First-principles data

cubic perovskite NaMoO3, u: 3.7, j: 0.29, wavelength: 1064 by PBEsol+DMFT => DMFT Drude plasma energy 4.41 eV, DMFT-calculated plasma edge position 1.82 eV, DMFT-calculated real dielectric constant ε1 at a wavelength of 1064 nm -9.5, imaginary part of the dielectric function at 1064 nm from DMFT 1.8